First-principles data

At the r2SCAN+rVV10 with HSE06 band edges level, W(110) in contact with corundum-structured In2O3(0001) shows an electron barrier of -1.15 eV.

At the r2SCAN+rVV10 with HSE06 band edges level, a fcc Ag(110) contact to orthorhombic TlF(100) (remark: this method failed a lab check: a barrier's change between two metals on one substrate) shows an electron barrier of 0.695 eV and a hole barrier of 2.80 eV.

At the r2SCAN+rVV10 with HSE06 band edges level, a cubic Ir(111) contact to hexagonal CdSe(10-10) (remark: this method failed a lab check: a barrier's change between two metals on one substrate) shows an electron barrier of 0.0339 eV and a hole barrier of 1.42 eV.

According to r2SCAN+rVV10 with HSE06 band edges, a fcc Rh(110) contact to tetragonal CuAlS2(101), fit 2 (remark: this method failed a lab check: a barrier's change between two metals on one substrate) has an electron barrier of 2.07 eV and a hole barrier of 1.07 eV.

According to r2SCAN+rVV10 with HSE06 band edges, a hexagonal LaCu2(0001) contact to hexagonal Al5C3N(0001) (remark: this method failed a lab check: a barrier's change between two metals on one substrate) has an electron barrier of 0.866 eV and a hole barrier of 1.44 eV.

According to r2SCAN+rVV10 with HSE06 band edges, an α-Ti3SiC2(0001) contact to tetragonal CuGaS2(101) (remark: this method failed a lab check: a barrier's change between two metals on one substrate) has an electron barrier of 1.11 eV and a hole barrier of 1.07 eV.

At the r2SCAN+rVV10 with HSE06 band edges level, a trigonal Sb2Te(0001) contact to tetragonal WO3(001) (remark: this method failed a lab check: a barrier's change between two metals on one substrate) shows an electron barrier of -0.192 eV and a hole barrier of 1.86 eV.

At the r2SCAN+rVV10 with HSE06 band edges level, a tetragonal MoSi2(101) contact to tetragonal YPO4(100) (remark: this method failed a lab check: a barrier's change between two metals on one substrate) shows an electron barrier of 2.97 eV and a hole barrier of 4.90 eV.

According to r2SCAN+rVV10 with HSE06 band edges, a tetragonal NbP(001) contact to monoclinic Al2Ge2O7(110) (remark: this method failed a lab check: a barrier's change between two metals on one substrate) has an electron barrier of 1.08 eV and a hole barrier of 4.58 eV.

At the r2SCAN+rVV10 with HSE06 band edges level, Fd-3m Ti2C(110) on F-43m BN(110) (remark: this method failed a lab check: a barrier's change between two metals on one substrate) shows an electron barrier of 2.76 eV and a hole barrier of 3.03 eV.

According to r2SCAN+rVV10 with HSE06 band edges, Fm-3m Fe3Si(111) on R3m ZrCl2(0001) (remark: this method failed a lab check: a barrier's change between two metals on one substrate) has an electron barrier of 0.472 eV and a hole barrier of 0.896 eV.

According to r2SCAN with HSE06 band edges, the AlSb(001)–Yb3Si5 interface (remark: this method failed a lab check: a barrier's change between two contacts on one III–V crystal; this method failed a lab check: a barrier's change between two nitrides or other such compounds on Si or Ge) has an electron barrier of 0.664 eV and a hole barrier of 0.907 eV.

According to r2SCAN with HSE06 band edges, the AlGaSb2(001)–AuAl2 interface (remark: this method failed a lab check: a barrier's change between two contacts on one III–V crystal; this method failed a lab check: a barrier's change between two nitrides or other such compounds on Si or Ge) has an electron barrier of 0.419 eV and a hole barrier of 0.429 eV.

At the r2SCAN+rVV10 with HSE06 band edges level, a cubic Ni3Ge(110) contact to cubic Sc2O3(110) (remark: this method failed a lab check: a barrier's change between two metals on one substrate) shows an electron barrier of 2.12 eV and a hole barrier of 3.56 eV.

According to r2SCAN+rVV10 with HSE06 band edges, an orthorhombic Ir3Si4(100) contact to monoclinic Ta2O5(100) (remark: this method failed a lab check: a barrier's change between two metals on one substrate) has an electron barrier of 0.467 eV and a hole barrier of 4.22 eV.

According to r2SCAN+rVV10 with HSE06 band edges, the Pt(100)/ML phosphorene contact (remark: the sheet didn't stay whole; this method failed a lab check: a barrier's change between two contacts, against spectra) has an electron barrier of 0.301 eV and a hole barrier of 1.22 eV.

At the r2SCAN+rVV10 with HSE06 band edges level, a fcc Co(111) contact to tetragonal La2O2Te(103) (remark: this method failed a lab check: a barrier's change between two metals on one substrate) shows an electron barrier of 1.24 eV and a hole barrier of 1.38 eV.

According to r2SCAN+rVV10 with HSE06 band edges, a 413 MAX phase AlTi4N3(0001) contact to orthorhombic Zn2SnO4(011) [spinel (111)], fit 2 (remark: this method failed a lab check: a barrier's change between two metals on one substrate) has an electron barrier of 0.0185 eV and a hole barrier of 2.80 eV.

According to r2SCAN with HSE06 band edges, Yb on AlSb(110) (remark: this method failed a lab check: a barrier's change between two contacts on one III–V crystal; this method failed a lab check: a barrier's change between two nitrides or other such compounds on Si or Ge) has an electron barrier of 0.487 eV and a hole barrier of 1.08 eV.

At the r2SCAN+rVV10 with HSE06 band edges level, Ag(001) in contact with MgGa2O4(001) shows an electron barrier of 0.926 eV.

According to r2SCAN+rVV10 with HSE06 band edges, a tetragonal Ti5Si4(001) contact to cubic Si(111) (remark: this method failed a lab check: a barrier's change between two metals on one substrate) has an electron barrier of 0.401 eV and a hole barrier of 0.715 eV.

According to r2SCAN+rVV10 with HSE06 band edges, a cubic TiN(100) contact to tetragonal RuIn3(001) (remark: this method failed a lab check: a barrier's change between two metals on one substrate) has an electron barrier of 0.363 eV and a hole barrier of 0.196 eV.

According to r2SCAN+rVV10 with HSE06 band edges, a bcc Nb(100) contact to orthorhombic BiVO4(010) (remark: this method failed a lab check: a barrier's change between two metals on one substrate) has an electron barrier of 0.426 eV and a hole barrier of 3.12 eV.

According to r2SCAN with HSE06 band edges, Ni2Ge on SiGe(110) has an electron barrier of 0.561 eV and a hole barrier of 0.473 eV.